With LAK on r²SCAN geometries, we obtain for an O atom (bonded to 3 In at 2.06 to 2.20 Å) in amorphous In-Ga-Zn oxide (In:Ga:Zn = 2:1:1) (defect-free, quenched sample 5) (remark: such values missed their lab check; a learned potential made the glass) a C_Q (e²qQ/h) of ¹⁷O of 3.52 MHz.

With DFT-r2SCAN, we obtain for an O atom (bonded to 2 Ga and 1 Zn; 3.38 Å from the defect) at interstitial H (charge +1; as a hydroxyl; nearest metals Ga at 2.5 Å, Zn at 2.6 Å, Zn at 2.6 Å, Zn at 2.7 Å and Zn at 2.7 Å) in amorphous 1:3:2 indium-gallium-zinc oxide (remark: such values missed their lab check; a learned potential made the glass) a C_Q (e²qQ/h) of ¹⁷O of 5.35 MHz and a ηQ of 0.40.

Calculations on an O atom (bonded to 2 In and 1 Ga; to 3 In and 1 Ga without the defect; 2.84 Å from the defect) at an O vacancy holding one H (charge -1; as H on metal; the missing O was bonded to 2 In and 1 Ga; nearest metals In at 2.0 Å, In at 2.0 Å, In at 3.4 Å, In at 3.4 Å and In at 3.5 Å) in indium gallium oxide (amorphous, 3 In per 1 Ga) with DFT-r2SCAN (remark: such values missed their lab check; a learned potential made the glass; metals trap two of the electrons, and in HSE06 such forms are almost never as stable as charge +1) yield a C_Q (e²qQ/h) of ¹⁷O of 4.61 MHz and a ηQ of 0.86.

Calculations on an O atom (bonded to 1 In and 2 Zn; to 1 In and 3 Zn without the defect; 3.70 Å from the defect) at an O vacancy (charge 0; the missing O was bonded to 1 Ga and 2 Zn; nearest metals Zn at 1.6 Å, Ga at 1.7 Å, Zn at 1.8 Å, Zn at 2.7 Å and Zn at 3.3 Å) in InGaZnO4 with an amorphous structure with HSE06 on r²SCAN geometries (remark: such values missed their lab check; a learned potential made the glass) yield a C_Q (e²qQ/h) of ¹⁷O of 4.93 MHz.

Calculations on an O atom (bonded to 2 In and 2 Zn; 2.79 Å from the defect) at an O vacancy holding two H (charge +2; as one H on metal and a hydroxyl; the missing O was bonded to 2 In and 2 Zn; nearest metals Zn at 1.8 Å, Zn at 2.3 Å, In at 2.5 Å, In at 2.6 Å and Zn at 2.8 Å) in indium zinc oxide (amorphous, 1 In per 3 Zn) with LAK on r²SCAN geometries (remark: such values missed their lab check; a learned potential made the glass) yield a C_Q (e²qQ/h) of ¹⁷O of -1.39 MHz.

Calculations on an O atom (bonded to 1 In, 1 Ga and 2 Zn at 1.89 to 2.19 Å) in amorphous 2:1:2 indium-gallium-zinc oxide (defect-free, quenched sample 4) with LAK on r²SCAN geometries (remark: such values missed their lab check; a learned potential made the glass) yield a C_Q (e²qQ/h) of ¹⁷O of 3.12 MHz.

With HSE06 on r²SCAN geometries, we obtain for an O atom (bonded to 1 In and 2 Zn at 1.91 to 2.09 Å) in amorphous In-Zn oxide (In:Zn = 1:1) (defect-free, quenched sample 2) (remark: such values missed their lab check; a learned potential made the glass) a C_Q (e²qQ/h) of ¹⁷O of 3.27 MHz.

With DFT-r2SCAN, we obtain for an O atom (bonded to 2 Ga and 1 Zn; 3.16 Å from the defect) at an O vacancy holding two H (charge +2; as one H on metal and a hydroxyl; the missing O was bonded to 3 Ga; nearest metals Ga at 1.6 Å, Ga at 2.0 Å, Ga at 2.7 Å, Ga at 3.4 Å and Ga at 3.4 Å) in gallium zinc oxide (amorphous, 2 Ga per 1 Zn) (remark: such values missed their lab check; a learned potential made the glass; includes a lasting rearrangement of the glass) a C_Q (e²qQ/h) of ¹⁷O of -5.75 MHz and a ηQ of 0.76.

Calculations on an O atom (bonded to 1 In and 2 Ga at 1.83 to 2.17 Å) in amorphous 2:2:1 indium-gallium-zinc oxide (defect-free, quenched sample 6) with HSE06 on r²SCAN geometries (remark: such values missed their lab check; a learned potential made the glass) yield a C_Q (e²qQ/h) of ¹⁷O of 5.02 MHz.

Calculations on an O atom (bonded to 1 In, 1 Ga and 1 Zn; 3.93 Å from the defect) at an O vacancy holding two H (charge +2; as one H on metal and a hydroxyl; the missing O was bonded to 1 In and 2 Ga; nearest metals Ga at 2.0 Å, In at 2.0 Å, Ga at 2.5 Å, Zn at 3.5 Å and Ga at 3.5 Å) in amorphous 2:3:1 indium-gallium-zinc oxide with LAK on r²SCAN geometries (remark: such values missed their lab check; a learned potential made the glass) yield a C_Q (e²qQ/h) of ¹⁷O of 5.63 MHz.

Calculations on an O atom (bonded to 3 Ga; 3.00 Å from the defect) at an O vacancy (charge +2; the missing O was bonded to 3 Ga; nearest metals Ga at 2.4 Å, Ga at 2.4 Å, Ga at 3.0 Å, Ga at 3.2 Å and Ga at 3.5 Å) in Ga2O3 with an amorphous structure with LAK on r²SCAN geometries (remark: such values missed their lab check; a learned potential made the glass; includes a lasting rearrangement of the glass) yield a C_Q (e²qQ/h) of ¹⁷O of 4.47 MHz.

With r²SCAN with semicore states, we obtain for an O atom (bonded to 2 Ga and 1 Zn at 1.80 to 2.01 Å) in amorphous 1:3:6 indium-gallium-zinc oxide (defect-free, quenched sample 3) (remark: such values missed their lab check; a learned potential made the glass; the sign means little, as η is near 1) a C_Q (e²qQ/h) of ¹⁷O of 5.53 MHz.

Calculations on an O atom (bonded to 2 In and 1 Ga; 3.44 Å from the defect) at an O vacancy (charge +2; the missing O was bonded to 1 In and 3 Zn; nearest metals Zn at 2.2 Å, In at 2.3 Å, Zn at 2.5 Å, Zn at 2.5 Å and Zn at 3.4 Å) in amorphous 3:1:2 indium-gallium-zinc oxide with HSE06 on r²SCAN geometries (remark: such values missed their lab check; a learned potential made the glass) yield a C_Q (e²qQ/h) of ¹⁷O of 6.12 MHz.

With HSE06 on r²SCAN geometries, we obtain for an O atom (bonded to 3 Ga; 3.30 Å from the defect) at interstitial H (charge +1; as a hydroxyl; nearest metals Ga at 2.5 Å, Ga at 2.5 Å, Ga at 2.7 Å, Ga at 3.3 Å and Ga at 3.5 Å) in indium gallium oxide (amorphous, 1 In per 2 Ga) (remark: such values missed their lab check; a learned potential made the glass) a C_Q (e²qQ/h) of ¹⁷O of -6.27 MHz.

With LAK on r²SCAN geometries, we obtain for an O atom (bonded to 2 In and 2 Zn; 3.83 Å from the defect) at interstitial H (charge -1; as H on metal; nearest metals Ga at 1.7 Å, In at 1.8 Å, Zn at 2.7 Å, In at 3.2 Å and In at 3.3 Å) in amorphous In-Ga-Zn oxide (In:Ga:Zn = 3:1:1) (remark: such values missed their lab check; a learned potential made the glass; usually not the lowest form at this charge) a C_Q (e²qQ/h) of ¹⁷O of 3.98 MHz.

Calculations on an O atom (bonded to 1 In and 2 Ga at 1.83 to 2.09 Å) in indium gallium oxide (amorphous, 1 In per 1 Ga) (defect-free, quenched sample 3) with DFT-r2SCAN (remark: such values missed their lab check; a learned potential made the glass) yield a C_Q (e²qQ/h) of ¹⁷O of 5.76 MHz and a ηQ of 0.26.